r²SCAN run on extra Cu atom in organosilicate glass (SiCOH), CH₂ bridge fraction 25%, charge state +1, averaged over the lowest-energy site in each cell (remark: the glass is a bond-switching model) finished: Bader effective charge of Cu, positive for electron loss = 0.72 e, total magnetic moment = 0 Bohr magnetons
rev-vdW-DF2 run on formation of CH₂CH* and H* from C₂H₄* on the Al/Ni-terminated NiAl(110) slab with Al(CH₃) preadsorbed at a surface density of 6.4 nm⁻², slab area 0.94 × 10⁻¹⁴ cm² per cell (remark: this method missed its lab check on clean surfaces' barriers; the layer rearranges into a higher form than its reference, and a lower one may exist; only an estimate, as no saddle converged; it binds differently on the clean surface) finished: difference in gas-referenced transition-state energy between the covered and clean surfaces (covered − clean) = 0.91 eV
B3LYP-D4/C-PCM run on transition state in the aqueous oxidation of the Ge-H bond of GeH(SiH3)(OH)-H (a cluster model of SiGe) by H2O2, 3 further explicit waters, etchant at 1 mol/L, one-step oxidation; at this point: Ge-O forms, H-O forms, Ge-H breaks, O-O breaks and 4 H transfers finished: length of the Ge–H bond to the leaving group = 1.672 Å, magnitude of the imaginary wavenumber = 910 cm^-1, Ge-O distance (forming bond) = 2.907 Å, ∠(incoming group···central atom–leaving group) = 14 degrees
r²SCAN+rVV10 run on a shorted capacitor of tetragonal (P4mm) PbTiO3 (001) between SrO-ended SrRuO3(001) electrodes, 25 cation planes thick, ending in TiO2, cubic perovskite SrRuO3 strained to fit the film, abrupt single-domain model (remark: not checked against measurements; carriers spilled into the film in r2SCAN+rVV10, so barriers and fields reflect a pinned band edge, not the interface) finished: P_z(E = 0) of the mid-film structure = 62.1 μC cm⁻²
PBE0-D3(BJ) run on gas-phase reaction Hf(NMe2)2(OiPr)2 → Hf(NMe2)2(OiPr) + OiPr finished: d(Hf-O) to the leaving ligand in the reactant = 1.926 Å, overall Wiberg-Mayer bond order between the leaving ligand and the rest of the complex = 0.99, relaxed force constant of the dissociating bond = 355 N/m, sum of Bader atomic charges over the leaving ligand in the reactant = -0.66 e, electronic dissociation energy to unrelaxed fragments = 526 kJ mol⁻¹
r²SCAN run on Si-site Al at the (101) twin boundary in NiSi (MnP structure type), replacing the most tightly squeezed silicon atom, one solute atom for every 1.01 nm² (remark: not checked against measurements) finished: segregation energy E_seg (zero: solute substituting in bulk NiSi, negative: bound) = 0.34 eV
rev-vdW-DF2//r²SCAN+rVV10 run on a-Ta₂O₅ (4.7 OH/nm²), (benzene)(1,3-cyclohexadiene)ruthenium adsorbed, 1.27 nm² of surface per supercell (remark: not checked against measurements; one patch of a glass that a learned potential made; the slab has a lower form) finished: molecular adsorption energy, E(surface + molecule) − E(surface) − E(molecule) = -1.07 eV
r²SCAN+rVV10 run on amorphous SiO₂ with a surface OH density of 4.1 nm⁻², band of the Si-O stretch of O bonded to Hf and Si (mixed with the bend of OH bonded to Hf and Si; motion of the slab's own bonds; the lower in wavenumber of 2 such; one mode per cell) at the reacting site before the step O-H* + (O)2HfCl2* → (O)3HfCl* + HCl (earlier: HfCl4 binds at O-H and loses Cl as HCl, then the grafted group loses Cl as HCl to another O-H), computational cell 1.5 nm² in area (remark: one small patch, and a learned potential made the glass) finished: ⟨d⟩ of the stretching bonds = 1.604 Å, Cartesian IFC between the bonded atoms in the bond direction = 26.7 eV/Å², participation of the named motion in the band = 31 %
r²SCAN run on amorphous In-Zn mixed oxide with a molar In-to-Zn ratio of 2:1, In atom (neighbours O at 2.07, 2.10, 2.11 and 2.33 Å; nearest metal In at 3.09 Å; 2.16 Å from the defect) at an O vacancy holding one H (charge 0; as H on metal; the missing O was bonded to 4 In; nearest metals In at 2.0 Å, In at 2.2 Å, In at 2.2 Å, In at 2.7 Å and Zn at 3.6 Å) (remark: a learned potential made the glass; it may ionize in a larger cell; this form is never the stable one in HSE06) finished: s-orbital spin population in the atom's PAW sphere = 0.039 electrons, on-site p spin magnetisation within the PAW radius = 0.034 electrons, d-orbital spin population in the atom's PAW sphere = 0.007 electrons
r²SCAN run on amorphous In-Ga mixed oxide with a molar In-to-Ga ratio of 3:1, O atom (bonded to 4 In; 2.48 Å from the defect) at an O vacancy (charge +2; the missing O was bonded to 4 In; nearest metals In at 2.0 Å, In at 2.2 Å, In at 2.3 Å, In at 3.0 Å and Ga at 3.2 Å) (remark: not checked against measurements; a learned potential made the glass; without the cell's charged background, about 0.2 eV higher per unit of positive charge; with the core hole its sign may differ) finished: initial-state oxygen 1s core-electron binding energy minus its mean value in the film without defects = 0.52 eV, O 1s binding energy shift in the initial-state approximation, relative to the same atom without the defect = 0.67 eV
transition-state theory on optB88-vdW//r²SCAN+rVV10 run on clean Ru(0001), reaction Hf(NMe2)4 → C8H23HfN4* + H* (by C-H scission; Hf(NMe2)4 = tetrakis(dimethylamido)hafnium) at a full inhibitor layer of methanethiol (bound by MeSH → CH3S* + ½ H2; 6.3 per nm²), 1.57 nm² slab cell, gas phase at 10 Pa (remark: not checked against measurements; assumes that the H is carried off; with estimated vibrations) finished: log10 of net reaction events per site per second at 150 °C, disregarding competing reactions = -20.1, log10 of net reaction events per site per second at 250 °C, disregarding competing reactions = -17.6, log10 of net reaction events per site per second at 350 °C, disregarding competing reactions = -15.8
HSE06 on r²SCAN+rVV10 geometries run on freestanding HfO₂ membrane with (001) faces and 6 cation layers, derived from the monoclinic P21/c polymorph, 2 × (O → NH) per face per cell, cell area 26 Å² (remark: not checked against measurements; sensitive to the arrangement of H; the k-mesh can miss a band edge) finished: depth of the bulk conduction band minimum below the mean vacuum level of the two faces = 0.81 eV
r²SCAN+rVV10 run on B-doped wurtzite GaN with B on 16.7% of cation sites, (0001) film, +1% biaxial strain, Ga₄₀B₈N₄₈ SQS cell, homogeneous polarization switching via the h-BN-like structure (remark: not checked against measurements) finished: polarization reversal barrier = 394.3 meV per formula unit, energy difference between the reversed and initial states at fixed dopant positions = 1.5 meV per formula unit
LAK on r²SCAN geometries run on amorphous indium gallium zinc oxide with an atomic ratio of In:Ga:Zn = 2:1:3, O atom (bonded to 2 In and 1 Zn; 2.67 Å from the defect) at interstitial H (charge -1; as a hydroxyl; nearest metals In at 2.5 Å, Zn at 2.7 Å, In at 2.8 Å, In at 2.8 Å and In at 3.1 Å) (remark: such values missed their lab check; a learned potential made the glass; it may ionize in a larger cell; metals trap two of the electrons, and in HSE06 such forms are almost never as stable as charge +1; includes a lasting rearrangement of the glass) finished: ¹⁷O quadrupole coupling C_Q (eQV_zz/h) = 4.97 MHz
HSE06 on r²SCAN geometries run on amorphous indium gallium zinc oxide with an atomic ratio of In:Ga:Zn = 1:3:2, Zn atom (bonded to 4 O; 2.58 Å from the defect) at interstitial H (charge -1; as a hydroxyl; nearest metals Zn at 2.6 Å, In at 2.6 Å, In at 2.7 Å, Ga at 3.0 Å and Ga at 3.1 Å) (remark: such values missed their lab check; a learned potential made the glass; metals trap two of the electrons, and in HSE06 such forms are almost never as stable as charge +1) finished: QCC C_Q for Zn-67 = -28.3 MHz
r²SCAN ΔSCF run on low-density a-InGaZnO₄ (ρ = 4.75 g/cm³), O atom (neighbours Zn at 1.92 Å (which has 4 O), In at 2.01 Å (5 O), In at 2.19 Å (2 O); 3.15 Å from the defect) at an O vacancy holding one H (charge -1; as H on metal; the missing O was bonded to 2 In and 1 Ga; nearest metals Ga at 1.9 Å, In at 2.0 Å, In at 3.1 Å, Zn at 3.1 Å and In at 3.8 Å) (remark: not checked against measurements; a learned potential made the glass; it may ionize in a larger cell; metals trap two of the electrons, and in HSE06 such forms are almost never as stable as charge +1; without the cell's charged background, about 0.2 eV higher per unit of positive charge) finished: O 1s XPS binding energy shift vs. the mean over O atoms in the defect-free film = -1.10 eV